At the r2SCAN+rVV10 level, the ligand transfer F* + HI → I* + HF, which hands I to a top Li atom (originally bonded to 5 F) on (100) facet of LiF (1.18 nm² cell) (remark: the ligand ends on another atom) shows an iodine-lithium distance in the product between the atoms that were meant to bond of 4.86 angstrom.